formula, space group, system, method, remark, lattice heat conductivity for 1 × 10¹⁷ defects per cubic centimetre at room temperature [W m⁻¹ K⁻¹], phononic thermal conductivity at room temperature with 1 × 10¹⁸ defects per cubic centimeter [W m⁻¹ K⁻¹], "lattice thermal conductivity κl (300 K, 1e19 defects/cm³) [W m⁻¹ K⁻¹]", κL at room temperature with 1 × 10²⁰ defects/cm³ [W m⁻¹ K⁻¹]
4H-SiC, P6₃mc, "Ir at the C position, defects of charge +1 on quasi-cubic C sites of the 4H lattice, mean over crystal directions, ignoring scattering by free carriers", r²SCAN + T-matrix and Boltzmann transport, this method missed its lab check on dopants that give free carriers; the defect's scattering is probably a little low, 425, 403, 311, 134